{"compound": "WTiMo₂Se₈ (tungsten titanium molybdenum selenide)", "space_group": "Imm2", "system": "neutral Mo-on-Se antisite defect (Mo_{Se}) (site 4 of 4), periodic cell with 24 atoms", "method": "rVV10", "density of states within about 0.4 eV of the Fermi level [states/eV per atom]": 0.210}